{"compound": "HgAtF", "space_group": "P-1, #2", "method": "r2SCAN", "r2SCAN band gap without spin-orbit coupling [eV]": 0.77}
{"compound": "CoAl6", "space_group": "Cmcm, #63", "method": "r2SCAN", "Co 3d PDOS per atom integrated over occupied states": 8.1, "band center ε_3d − EF of occupied Co states [eV]": -2.47, "Al 3p PDOS per atom integrated over occupied states": 2.1, "band center ε_3p − EF of occupied Al states [eV]": -4.70}
{"compound": "CuIn4SbS8", "space_group": "R3m, #160", "method": "r2SCAN", "Pugh's ratio B/G": 2.86, "longitudinal speed of sound [km s⁻¹]": 4.71, "transverse acoustic velocity [km s⁻¹]": 2.30, "mean sound velocity vm [km s⁻¹]": 2.58, "Debye characteristic temperature [K]": 272, "minimum phonon thermal conductivity [W/mK]": 0.65}
{"compound": "TaPt5Zn4", "space_group": "P4/mmm, #123", "method": "r2SCAN", "worst-axis ρ0λ [×10⁻¹⁶ Ω m²]": 12.6}
{"compound": "Sc6ZrSe8", "space_group": "Fm-3m, #225", "method": "r2SCAN", "shear elastic modulus [GPa]": 46.5, "Young's modulus of elasticity [GPa]": 117, "negative ratio of transverse to axial strain": 0.25, "volumetric mass density [g/cm3]": 5.15, "hydrostatic bulk modulus [GPa]": 78.8, "universal elastic anisotropy index": 1.1}
{"compound": "ScPd2In4", "space_group": "P4/mmm, #123", "method": "r2SCAN", "shortest Pd–In distance [Å]": 2.76, "shortest Sc–In distance [Å]": 2.96}
{"compound": "MgIn4", "space_group": "I4/m, #87", "method": "r2SCAN", "C11 [GPa]": 50.8, "C12 [GPa]": 41.4, "C13 [GPa]": 41.7, "C33 [GPa]": 46.5, "C44 [GPa]": 9.1, "C66 [GPa]": 5.2}
{"compound": "Ba3Al2F12", "space_group": "Pnnm, #58", "method": "HSE06", "calculated lowest direct bandgap [eV]": 9.22, "calculated band gap with SOC [eV]": 9.22}